Calculated properties

According to HSE06 with spin-orbit coupling, CuSn2As3 in Cc has a HSE06 energy separation between the Fermi level and the nearest Weyl or Dirac point of 0.04 eV, a reciprocal-space spacing of the Weyl points (WPs) closest to the Fermi level with the HSE06 hybrid functional of 0.015 Å⁻¹, a smallest HSE06 gap on a spherical surface surrounding the Weyl or Dirac crossing closest to the Fermi energy of 0.002 eV and a log10 of the conduction electron concentration in cm⁻³ at 300 K (HSE06) of 17.8.